Simulation summary

Calculations on IrWO5 [Amm2] with MACE-MPA-0 (machine-learned potential) yield a cell volume per atom of 14 A^3/atom.
Calculations on NbRhAl2 [P4/mmm] with r²SCAN-L yield a cell volume per atom of 15 A^3/atom.
Calculations on CrAu2 [Fmmm] with MS-B86bl yield a cell volume per atom of 16 A^3/atom.
Calculations on NbCo2B4 [Immm] with r2SCAN yield a cell volume per atom of 8 A^3/atom.